HSE06 hybrid DFT gives the barium hafnium selenide Ba4Hf3Se10 (space group I4/mmm) a calculated E_g of 0.94 eV.

HSE06 hybrid DFT gives intermetallic TaW2 (space group Fd-3m) a calculated E_g of 0.00 eV.